1. AuScGeO₅ (P1̄): r²SCAN volume 13.3 Å³ per atom
2. Co2Pt8Be7Ga3 (Pmmm): r²SCAN density 13.61 g/cm³, energy above competing phases 49 meV/atom, cohesive energy 5.13 eV/atom, states at Fermi level 0.22 per eV per atom
3. V₃Re₄Mn (Im3̄m): r²SCAN shear modulus 141 GPa, Young's modulus 363 GPa
4. Al₂C (P6₃/mmc): the learned potential PET-MAD, at its own relaxed structure and not DFT's volume in a learned potential, at its own relaxed structure 13.46 Å³ per atom, formation energy in a learned potential, at its own relaxed structures -0.044 eV per atom, energy above rivals in a learned potential, at its own relaxed structures 115 meV per atom